Crystal & Space group & System & Method & Remark & Result & observed \\
\hline
ZrTa$_{3}$Nb$_{4}$N$_{8}$ & P3m1 & under an applied pressure of 9 GPa & DFT-PBE & - & volume 10.6 Å³/atom & - \\
HfMo$_{2}$N$_{3}$ & P-3m1 & - & DFT-PBE & - & volume 10.7 Å³/atom & - \\
Fe3CoNi & R3m & - & MACE-MPA-0 (machine-learned potential) & - & formation energy 0.07 eV/atom & - \\
Ta$_{3}$Nb$_{2}$VN$_{6}$ & P3 & under biaxial strain of +2.4% in the (0001) plane, other dimensions fixed & DFT (LDA) & - & density of states within about 0.4 eV of the Fermi level 0.171 states/eV per atom & - \\
Mo$_{2}$S$_{2}$SeTe & P3m1 & [0001] axis strained uniaxially by -1% & GW (G0W0 from PBE) & doubtful & computed band gap 0.65 eV & - \\
WMoO$_{6}$ & Imma & [010]–[001] shear strain: +3.6% & DFT-PBEsol & - & energy relative to the unstrained cell 2.970 meV/atom; shear stress 1.942 GPa & - \\
Pb$_{5}$GeSi$_{2}$ & Cm & fixed Sn$_{5}$GeSi$_{2}$ cell & DFT (LDA) & - & density of states within about 0.2 eV of the Fermi level 0.147 states/eV per atom & - \\
ZrTiN2 & P-6m2 & +1.5% biaxial strain in the (0001) plane & DFT-PBEsol & - & lattice constant a 3.094 Å; lattice constant c 5.224 Å; density 6.408 g/cm³; mean distance to the nearest neighbour 2.195 Å; shortest distance from N to its first shell of neighbours 2.176 Å; longest distance from N to its first shell of neighbours 2.251 Å & - \\
PtNi$_{7}$Ge$_{7}$Si & Cm & - & SevenNet-0 (machine-learned potential) & - & bulk modulus 138 GPa & - \\
La$_{2}$Ir$_{2}$Ga$_{3}$Sb$_{3}$ & Cm & biaxially strained by +1% in the (001) plane & DFT-PBE & - & density of states within about 0.2 eV of the Fermi level 0.352 states/eV per atom; energy relative to the unstrained cell 1.608 meV/atom; mean in-plane stress, positive in tension 1.218 GPa & - \\
cubic diamond (C) & - & [110] axis strained uniaxially by -1% & GW (G0W0 from PBE) & - & computed band gap 5.32 eV & unstrained C (diamond, Fd-3m): band gap = 5.33 eV (indirect) \\
Al2GaInO6 & Cm & +1.5% equibiaxial strain in (100) & SevenNet-l3i5 (machine-learned potential) & - & volume 11.3 Å³/atom & - \\